First-principles data

Formula  Space group  System  Functional  Remark  Result
cubic Y2O3  -  selenium substituting for oxygen  DD-RSH-CAM  this charge state isn't settled  r_min(Se–O), charge state q = +6 1.66 angstrom; displacement of Se from the lattice site in charge state +6 2.40 angstrom; r_min(Se–O), charge state q = +4 1.75 angstrom; displacement of Se from the lattice site in charge state +4 2.04 angstrom; r_min(Se–O), charge state q = +2 1.82 angstrom; displacement of Se from the lattice site in charge state +2 1.36 angstrom
monoclinic HfO2  -  selenium substituting for oxygen, 4e Wyckoff site with mixed coordination by hafnium (3) and oxygen (1), ⟨d⟩ = 2.19 Å over all neighbours  DD-RSH-CAM  -  r_min(Se–O), charge state q = +6 1.70 angstrom; displacement of Se from the lattice site in charge state +6 1.83 angstrom; r_min(Se–O), charge state q = +4 1.76 angstrom; displacement of Se from the lattice site in charge state +4 1.84 angstrom; r_min(Se–O), charge state q = +2 1.98 angstrom; displacement of Se from the lattice site in charge state +2 1.46 angstrom
ZnInGaO4  R3m, #160  selenium substituting for oxygen, site 3a, local environment Ga: 1, Zn: 3, mean bond length at the site 1.98 Å  r2SCAN  -  r_min(Se–O), charge state q = +6 1.73 angstrom; displacement of Se from the lattice site in charge state +6 1.80 angstrom; r_min(Se–O), charge state q = +2 1.92 angstrom; displacement of Se from the lattice site in charge state +2 0.95 angstrom; r_min(Se–Zn), charge state q = +1 2.35 angstrom; displacement of Se from the lattice site in charge state +1 0.30 angstrom